{"formula": "Q³ α-cristobalite SiO2(101) surface (4.9 SiOH nm⁻²)", "case": "band of the bend of OH bonded to Hf and Zr (one mode per cell) at the reacting site after the step Zr-O-H* + Hf(NMe2)4 → Zr-O-Hf(NMe2)3* + HNMe2 (earlier: ZrCl4 binds at O-H and loses Cl as HCl, then H2O replaces the grafted group's Cl with OH, releasing HCl (three times)), slab model with a cell area of 1.6 nm²", "xc": "r2SCAN+rVV10", "remark": "such values missed their lab check in r2SCAN+rVV10; the product may have lower forms", "harmonic wavenumber [cm-1]": 494, "harmonic wavenumber with D in place of H [cm-1]": 382}